DFT (PBEsol) run on diffusion of the interstitial H along the (113) twin boundary in C54 TiSi2, with a the shortest axis and c the longest (remark: not checked against measurements) finished: segregation energy relative to the same defect in bulk TiSi₂ (negative = favourable) = -0.59 eV
RPBE+D4 run on diffusion of the pair of substitutional S and a vacancy on Si sites along the coincidence interface of C54 TiSi2(001) with two sheets of graphene, matched at 1:4 surface cells, rotated by 0.1°, graphene strained by -2.8% and -3.4%, with a the shortest axis and c the longest (remark: the same calculation in r2SCAN missed its lab check; an idealized interface; its electronic state is unsure; its dispersion energy is unsure) finished: segregation energy relative to the same defect in bulk TiSi₂ (negative = favourable) = -2.84 eV